Calculated properties

Calculations on the recoil ejection of O from the surface of aminated m-HfO2(001) bearing 3.8 μ-NH2 and 3.8 μ-OH per nm² (T = 0 K, cell area A = 1.06 nm², E_recoil = 12.42 eV, outward and ⊥ surface, O bound to 3 substrate Hf atoms, height −2.63 Å relative to the topmost atom, single trajectory) with r2SCAN molecular dynamics yield a perpendicular kinetic energy E_⊥ of O at 4.45 fs of 11.63 eV, a perpendicular kinetic energy E_⊥ of O at 9.15 fs of 9.94 eV, a perpendicular kinetic energy E_⊥ of O at 13.42 fs of 8.02 eV, a perpendicular kinetic energy E_⊥ of O at 19.33 fs of 5.58 eV, a perpendicular kinetic energy E_⊥ of O at 26.44 fs of 4.02 eV and a perpendicular kinetic energy E_⊥ of O at 33.15 fs of 3.26 eV. Calculations on the etch step (*O)3SiCl + HCl(g) + H2O(g) → (*O)2SiCl2 + *OH + H2O(g) (HCl breaking the Si-O back bond, with H2O as the proton's relay) on α-cristobalite SiO2(101) with 4.9 Cl per nm² (1.63 nm² cell) with rev-vdW-DF2//r2SCAN+rVV10 (remark: not checked against measurements; a better way to the gas may need less) yield a desorption energy of the gas-phase product of 0.40 eV.